formula & symmetry & system & method & remark & m$_e$* [m_e] \\
\hline
Al1 F6 Tl1 & R$\bar{3}$ & - & SCAN & - & 0.69 \\
Mo3 S2 Se4 & P3m1 & - & rev-vdW-DF2 & - & 0.62 \\
Br2 Cl4 K2 Mn1 & I4/mmm & - & N12 & - & 0.84 \\
A-lanthanum oxide & - & sheared by +2.4% between the [0001] and [1$\bar{1}$00] axes & WC & doubtful & 1.37 \\
Al4 Ge1 Sn1 Te2 & I$\bar{4}$ & +2.4% uniaxial deformation along [110] & LMBJ & doubtful & 0.23 \\
Mo1 Nb2 O8 & Cmm2 & - & MGGAC & - & 1.59 \\
Se1 Te1 Zn2 & Cm & - & r2SCAN & - & 0.13 \\
C$_3$H$_9$Br$_2$ITe & C2/c & - & HSE06 & doubtful & 4.21 \\
Br1 Pd1 S1 & C2/m & - & rev-vdW-DF2 & doubtful & 0.59 \\
Cs$_3$AlF$_6$ (cesium hexafluoroaluminate) & I4/mmm & - & r2SCAN & - & 0.47 \\
Al2 Ga3 In1 N6 & R3 & (11$\bar{2}$0) plane strained biaxially by -3%, remaining dimensions unchanged & PBEsol & - & 0.22 \\
kyanite (Al$_2$SiO$_5$) & P$\bar{1}$ & - & PBEsol & - & 0.40 \\
C$_{12}$H$_{16}$CdN$_2$O$_8$ & C2/m & at p = 6 GPa & HSE06+D3(BJ) & - & 1.46 \\
Hg2 Pb1 S1 Se2 & Cmc2$_1$ & - & HSE12s & doubtful & 0.87 \\
Bi1 O3 Sc1 & P$\bar{1}$ & - & r2SCAN & doubtful & 1.51 \\
Br6 Pb1 Sb1 Tl1 & P312 & - & HSE12s & - & 0.49 \\